| Crystal | Symmetry | Case | Functional | Result |
|---|---|---|---|---|
| iridium monosilicide (IrSi) | Pnma | structure type MnP, lattice parameters b < a < c, [100] tensile test under uniaxial stress conditions | r²SCAN | transverse strain perpendicular to the loading direction and to [010] at 6.2% tensile strain -0.2 %; transverse strain perpendicular to the loading direction and to [010] at 7.5% tensile strain 0.4 % |
| tantalum trialuminide (TaAl3) | I4/mmm | D0₂₂, uniaxial tension along [100], other stresses relaxed | r²SCAN | lateral strain in the [010] direction at 1% elongation -0.3 %; lateral strain in the [010] direction at 2.5% elongation -0.8 %; lateral strain in the [010] direction at 5% elongation -1.6 %; lateral strain in the [010] direction at 7.5% elongation -2.3 %; lateral strain in the [010] direction at 10% elongation -3.2 %; lateral strain in the [010] direction at 12.5% elongation -4.3 % |
| molybdenum (Mo) | Im-3m | ordered substitutional alloy with Pd occupying 1/16 of the Mo sites, Mo15Pd cell in Pm-3m, no net charge, uniaxial-stress tension in [100], other stress components zero | r²SCAN | transverse strain perpendicular to the loading direction and to [010] at 1% tensile strain -0.3 %; transverse strain perpendicular to the loading direction and to [010] at 2.5% tensile strain -0.7 %; transverse strain perpendicular to the loading direction and to [010] at 5% tensile strain -1.4 %; transverse strain perpendicular to the loading direction and to [010] at 7.5% tensile strain -2.1 %; transverse strain perpendicular to the loading direction and to [010] at 10% tensile strain -2.9 %; transverse strain perpendicular to the loading direction and to [010] at 11.2% tensile strain -3.3 % |